First-principles data

DFT (r2SCAN) predicts that an O atom (of a hydroxyl; neighbours Ga at 1.88 Å (which has 4 O), Zn at 1.98 Å (4 O); H at 1.037 Å; 1.04 Å from the defect) at interstitial H (charge +1; as a hydroxyl; nearest metals Ga at 2.3 Å, Zn at 2.4 Å, Ga at 2.4 Å, Ga at 2.6 Å and Zn at 2.7 Å) in amorphous gallium zinc oxide with an atomic Ga:Zn ratio of 1:2 (remark: not checked against measurements; a learned potential made the glass; without the cell's charged background, about 0.2 eV higher per unit of positive charge; with the core hole its sign may differ) has an initial-state O 1s binding-energy shift (relative to its element's mean in the defect-free film) of 0.78 eV and an initial-state O 1s binding-energy shift (relative to the same atom without the defect) of 1.28 eV. HSE06 on r2SCAN geometries gives a Ga atom (bonded to 5 O; 3.87 Å from the defect) at an O vacancy with one H 4.1 Å away (charge -1; as H on metal; the missing O was bonded to 3 In and 1 Ga; the metals nearest to the vacant site are In at 1.6 Å, In at 1.7 Å, In at 2.5 Å, In at 3.3 Å and In at 3.4 Å) in amorphous In-Ga-Zn-O (In:Ga:Zn = 4:1:1) (remark: such values missed their lab check; a learned potential made the glass; it may ionize in a larger cell; metals trap two of the electrons, and in HSE06 such forms are almost never as stable as charge +1) a quadrupole coupling C_Q of ⁷¹Ga of 14.7 MHz. HISS predicts that Si on N's site next to interstitial H in beta-Si3N4 (space group P63/m) (on the N site with 3 Si neighbours at a mean 1.74 Å, net spin 1 μB at charge -1 and 0 μB at charge -2, in a metastable form at charge -2) (remark: one charge is never the lowest (negative U); the pair isn't bound at some charges) has a mass-weighted displacement ΔQ between the charge states (-1/-2) of 2.49 amu^½ Å and a largest displacement of an atom between the charge states (-1/-2) of 0.41 Å. r2SCAN+rVV10 gives a cluster of 3 rhenium atoms on an octahedrally coordinated (1T) HfS₂ monolayer (most stable three-dimensional or standing geometry) a shortest Re-Re distance within the cluster of 2.26 Å, a shortest distance to a surface S atom of 2.33 Å, a net Bader charge on the cluster of 0.98 e, a net Hirshfeld spin moment on the cluster of 2.0 μB and an adhesion energy against the free cluster frozen in this shape (positive if bound) of 5.07 eV.